First-principles data

With PET-MAD-S 1.6 (machine-learned potential), we obtain for a sheet of Ge8Se3STe4 (remark: doubtful: it relaxed to a cell whose proportions differ from the given one's by over 8%) an alloy formation energy referenced to the corresponding Ge2SeTe and Ge2STe sheets of -0.147 meV per atom.